First-principles data

| Crystal | Space group | Functional | Result |
|---|---|---|---|
| Pd2Cu2Au5 | P-1 | r²SCAN | partial DOS of Pd 4d states at E<sub>F</sub> per eV and Pd atom 0.31; partial DOS of Cu 3d states at E<sub>F</sub> per eV and Cu atom 0.086; partial DOS of Au 5d states at E<sub>F</sub> per eV and Au atom 0.090 |
| Mg-Au-In-Sn compound Mg<sub>2</sub>Au<sub>4</sub>InSn | R-3m, #166 | r²SCAN | density of states at the Fermi energy 0.27 per eV per atom |
| Y6IrO12 | R-3 | r²SCAN | V/N 13.5 Å³ per atom |
| Ba-Sr-In compound BaSrIn<sub>2</sub> | Fm-3m, #225 | r²SCAN | unscreened Drude plasma energy 4.22 eV; lowest plasmon frequency 9.52 eV; −ε′/ε″ (633 nm) 0.39; total solar absorptance of an opaque surface 35 %; fraction of daylight transmitted by a 10-nm-thick film 31 %; average interband contribution to Im(ε) in the 800–2500 nm range 21 |